Task: estimate the DFT-r2SCAN result for Li2MgO2 (space group P42/nmc).
Answer: density 2.41 g/cm³, energy above competing phases 94 meV/atom and cohesive energy 4.39 eV/atom

Q: What does DFT-HSE06 give for Sr3CuMgP2F3 (space group P-3m1)?
A: The calculated band gap is 1.12 eV.

Task: estimate the DFT-HSE06 result for calcium magnesium tantalum oxide (Ca₂Mg₂Ta₂O₉) (space group P3̄c1, #165).
Answer: calculated band gap 6.12 eV

Task: estimate the r2SCAN+U result for the (111) surface of PdCrO4 (space group C2/c) (on: cation).
Answer: adsorption energy of H2O on a metal or metalloid ion -1.60 eV, adsorption energy of NH3 on a metal or metalloid ion -2.28 eV and adsorption energy of H2O on a metal or metalloid ion less that of NH3 0.68 eV

Q: What does r2SCAN, against HSE06's band edges give for a Cuᵢ center in scandium aluminum nitride (ScAl₃N₄) (space group Pmn2₁, #31)?
A: The defect's donor level, below the conduction-band bottom is 0.92 eV, the defect's acceptor level, above the valence-band top is 4.46 eV and the defect's deepest level, from the nearer band edge is 0.97 eV.

Task: estimate the G₀W₀@r2SCAN (with r2SCAN's spin-orbit coupling added) result for HfAg₂I₂Cl₄ (space group P2/c, #13).
Answer: calculated least direct gap by G0W0 with spin-orbit coupling 3.03 eV and calculated excess of the least direct gap over the band gap by G0W0 with spin-orbit coupling 0.00 eV

Task: estimate the r2SCAN+rVV10 result for scandium oxide (Sc₂O) (space group P3̄m1, #164).
Answer: density 3.84 g/cm³, energy above competing phases 28 meV/atom, cohesive energy 5.92 eV/atom and states at Fermi level 0.40 per eV per atom

Q: What does DFT-HSE06 give for lutetium uranium zirconium oxide (Lu₂UZrO₈) (space group I4̄, #82)?
A: The calculated band gap is 3.69 eV.

Q: What does r2SCAN+rVV10 give for zirconium disulfide (space group P6₃/mmc, #194)?
A: The calculated least direct gap is 0.92 eV.

Q: What does DFT-HSE06 give for In2Ga4S9 (space group P-4n2)?
A: The calculated least direct gap is 2.66 eV and the calculated band gap with spin-orbit coupling is 2.60 eV.

Q: What does DFT-r2SCAN give for RbTa8C4Se8 (space group P3m1)?
A: The net magnetic moment is 0.00 μB per atom.

Task: estimate the DFT-r2SCAN result for InAg₇P₈N₁₆(102) surface (space group P4̄, #81) (remark: may be polar).
Answer: surface energy 1.13 J/m²

Q: What does r2SCAN+rVV10 give for intermetallic Cs₂Na (space group P6₃/mmc, #194)?
A: The volume is 89.9 Å³ per atom.

Q: What does r2SCAN+rVV10 give for Ag2BeSnO4 (space group I-4)?
A: The density is 6.63 g/cm³, the energy above competing phases is 185 meV/atom and the cohesive energy is 4.50 eV/atom.

Q: What does DFT-HSE06 give for lead platinum tin oxide (Pb₄Pt₃Sn₅O₂₄) (space group P2, #3)?
A: The calculated band gap is 1.67 eV.

Q: What does DFT-r2SCAN give for RbBe2ScAl6V2O18 (space group R-3m)?
A: The net magnetic moment is 0.00 μB per atom.

Task: estimate the DFT-HSE06 result for Nb₂TaO₇F (space group Pmmn, #59).
Answer: calculated band gap 3.89 eV

Task: estimate the DFT-r2SCAN result for a neutral N vacancy in Y2Hf2N3 (space group C2/m) (N-rich).
Answer: formation energy 4.61 eV

Task: estimate the DFT-r2SCAN result for intermetallic Mo₂NiPt₃ (space group Pmmn, #59).
Answer: density 16.02 g/cm³, energy above competing phases 34 meV/atom, cohesive energy 5.77 eV/atom and states at Fermi level 0.62 per eV per atom

Q: What does r2SCAN+rVV10 give for the (110) face of beryllium zirconium tantalum bromide (BeZr₄Ta₂Br₁₂) (space group P1̄, #2)?
A: The surface energy is 0.23 J/m².

Task: estimate the DFT-r2SCAN result for barium zirconium aluminum oxide (BaZr₂Al₂O) (space group P4/mmm, #123).
Answer: density 4.83 g/cm³, energy above competing phases 242 meV/atom, cohesive energy 5.01 eV/atom and states at Fermi level 0.51 per eV per atom

Q: What does DFT-r2SCAN give for barium lanthanum yttrium oxide (Ba₃LaY₈O₁₆) (space group Pmn2₁, #31)?
A: The surface energy of the lowest termination of the easiest face is 0.78 J/m² and the work function of the lowest termination of the easiest face is 2.02 eV.

Q: What does DFT-r2SCAN give for Pt₅CsSbTe₂ (space group Cmmm, #65)?
A: The net magnetic moment is 0.00 μB per atom.

Task: estimate the DFT-HSE06 result for 2H delafossite CuYO₂.
Answer: complexity factor of the electrons in HSE06 3.4, electron mass in HSE06, in the lightest direction 0.73 mₑ, electron mass in HSE06, in the heaviest direction 0.92 mₑ, least vertical distance from the electrons' band to the next, near its edge, in HSE06 0.49 eV, assured complexity factor of the electrons in HSE06 3.4 and assured density-of-states mass of the electrons in HSE06 1.78 mₑ

Q: What does r2SCAN+rVV10 give for the (100) surface of CdBe4Te5 (space group Imm2)?
A: The surface energy is 0.47 J/m².

Q: What does DFT-r2SCAN give for TlDy₁₅O₂₅ (space group P1, #1)?
A: The formation energy is -3.59 eV per atom.

Q: What does r2SCANh give for hafnium germanide (HfGe₅₃) (space group F4̄3m, #216)?
A: The volume is 22.9 Å³ per atom.

Q: What does r2SCAN+rVV10 give for Sr3PbSe4 (space group Cmcm)?
A: The net magnetic moment is 0.00 μB per atom.

Q: What does DFT-r2SCAN give for the (131) surface of Na2InCr2S6 (space group C2/m) (slab: large)?
A: The adsorption energy of H by r2SCAN is -0.84 eV, the adsorption energy of OH by r2SCAN is 0.63 eV and the adsorption energy of H less that of OH by r2SCAN is -1.47 eV.

Task: estimate the DFT-r2SCAN result for the (001) surface of Ti3Ta2Re4Pd (space group P4/mmm).
Answer: surface energy 2.64 J/m²

Q: What does DFT-r2SCAN give for γ′-AlCo₃?
A: The formation energy is -0.17 eV per atom.

Q: What does r2SCAN+rVV10 give for CdInBr3 (space group Pnma)?
A: The bulk modulus is 22 GPa.